Compound	Case	Functional	Remark	Activation energy from the initial state [eV]	Overall barrier including desorption (largest rise from any state to a later one) [eV]
hydroxylated monoclinic ZrO2(-111), with 4.5 bridging OH per nm²	etch step *Zr + *OH + HCl(g) → *Zr-Cl + H2O(g) (HCl turning OH into H2O), 1.33 nm² cell	r2SCAN+rVV10	not checked against measurements; no saddle was found	0.00	1.27